Simulation summary

We ran r2SCAN on a Ga atom (bonded to 4 O; 3.93 Å from the defect) at interstitial H (charge +1; as a hydroxyl; nearest metals Zn at 2.4 Å, Ga at 2.6 Å, Ga at 2.6 Å, In at 3.1 Å and Zn at 3.2 Å) in InGaZnO₄ (amorphous, low density, 5.53 g/cm³) (remark: not checked against measurements; a learned potential made the glass; without the cell's charged background, about 0.2 eV higher per unit of positive charge; with the core hole its sign may differ) and found that its initial-state Ga 1s binding-energy shift (relative to its element's mean in the defect-free film) is 0.06 eV and its initial-state Ga 1s binding-energy shift (relative to the same atom without the defect) is 0.01 eV. When a Ga atom (neighbours O at 1.80, 1.81, 1.93 and 1.99 Å; nearest metal Zn at 2.96 Å; 2.63 Å from the defect) at interstitial H (charge +1; as a hydroxyl; nearest metals In at 2.6 Å, Ga at 2.6 Å, In at 2.7 Å, Ga at 2.7 Å and Ga at 3.0 Å) in amorphous In-Ga-Zn oxide (In:Ga:Zn = 2:2:1) is calculated with r2SCAN (remark: not checked against measurements; a learned potential made the glass; without the cell's charged background, about 0.2 eV higher per unit of positive charge; with the core hole its sign may differ), the initial-state Ga 1s binding-energy shift (relative to its element's mean in the defect-free film) is 0.93 eV and the initial-state Ga 1s binding-energy shift (relative to the same atom without the defect) is 0.69 eV. When a Ga atom (bonded to 6 O; to 4 O without the defect; 3.80 Å from the defect) at interstitial H (charge -1; as H on metal; nearest metals In at 1.7 Å, Zn at 1.9 Å, Ga at 2.3 Å, Ga at 2.9 Å and In at 3.3 Å) in amorphous In-Ga-Zn-O (In:Ga:Zn = 1:3:2) is calculated with r2SCAN (remark: not checked against measurements; a learned potential made the glass; usually not the lowest form at this charge; without the cell's charged background, about 0.2 eV higher per unit of positive charge; with the core hole its sign may differ), the initial-state Ga 1s binding-energy shift (relative to its element's mean in the defect-free film) is -0.21 eV and the initial-state Ga 1s binding-energy shift (relative to the same atom without the defect) is -0.50 eV. When a Ga atom (bonded to 4 O and 1 H; to 4 O without the defect; 1.86 Å from the defect) at interstitial H (charge -1; as H on metal; nearest metals Ga at 1.6 Å, Ga at 1.9 Å, Ga at 2.6 Å, Zn at 2.7 Å and Zn at 3.2 Å) in non-crystalline Ga-Zn oxide of metal composition Ga:Zn = 2:1 is calculated with r2SCAN (remark: not checked against measurements; a learned potential made the glass; usually not the lowest form at this charge; without the cell's charged background, about 0.2 eV higher per unit of positive charge; with the core hole its sign may differ), the initial-state Ga 1s binding-energy shift (relative to its element's mean in the defect-free film) is 0.46 eV and the initial-state Ga 1s binding-energy shift (relative to the same atom without the defect) is 0.43 eV.